Task: estimate the PBE result for CuSn₃ (space group C2/m, No. 12) (external pressure of 6 GPa).
Answer: density of electronic states g(E) within roughly 0.2 eV on either side of the Fermi level 0.432 states/eV per atom

Task: estimate the AM05 result for YSc₂N₃ (space group I4/mmm, No. 139) ((110)-plane biaxial strain: -1.5%).
Answer: density of electronic states g(E) within roughly 0.2 eV on either side of the Fermi level 0.029 states/eV per atom, strain energy per atom 7.979 meV per atom and mean in-plane normal stress in the tension-positive convention -7.112 GPa

Q: What does r²SCAN give for TiMo (space group R3̄m, No. 166)?
A: The density of electronic states g(E) within roughly 0.2 eV on either side of the Fermi level is 1.153 states/eV per atom, the average Fermi velocity is 4.274 10⁵ m/s and the E − E(Pmm2) is 278.9 meV per atom.

Q: What does PW91 give for ZrPtAs₂Cl₂ (space group P2/m, No. 10) (remark: doubtful)?
A: The density of electronic states g(E) within roughly 0.2 eV on either side of the Fermi level is 0.344 states/eV per atom.

Q: What does LDA give for a sheet of SnSeTe (+2.4% biaxial strain in its plane)?
A: The density of electronic states g(E) within roughly 0.2 eV on either side of the Fermi level is 0.330 states/eV per atom and the average in-plane stress (tensile positive) is 1.547 N/m.

Q: What does SCAN give for HFeS₂ (space group Cmcm, No. 63) (external pressure of 6 GPa) (remark: doubtful)?
A: The density of electronic states g(E) within roughly 0.2 eV on either side of the Fermi level is 0.621 states/eV per atom.

Task: estimate the PBE result for A15 Mo3Ga (space group Pm-3n) (+1.5% biaxial strain in the (001) plane).
Answer: density of electronic states g(E) within roughly 0.2 eV on either side of the Fermi level 0.476 states/eV per atom, strain energy per atom 9.526 meV per atom and mean in-plane normal stress in the tension-positive convention 6.584 GPa

Task: estimate the PBEsol result for Ti₂Ta₂Ru₅Ni (space group P4mm, No. 99).
Answer: density of electronic states g(E) within roughly 0.2 eV on either side of the Fermi level 0.726 states/eV per atom, spin polarization near the Fermi level -15.49 % and largest atomic spin magnetic moment 0.318 Bohr magnetons